compound  case  method  remark  result
atomic I adsorbed on Si-terminated tetragonal WSi2(112) precovered with 4.8 CH3 per nm²  1.24 nm² cell  rev-vdW-DF2  the surface itself rearranges  shortest adsorbate-to-substrate I–Si bond distance 2.65 Å; shortest adsorbate-to-substrate I–W bond distance 2.99 Å
I* on O-precovered, Ni/Si-terminated NiSi(111) (13.0 O/nm²)  surface cell area 1.16 nm²  rev-vdW-DF2  the surface itself rearranges; the layer rearranges into a lower form than its reference; may include a further rebuilding of the surface  shortest adsorbate-to-substrate I–Si bond distance 2.61 Å; shortest adsorbate-to-substrate I–Ni bond distance 2.68 Å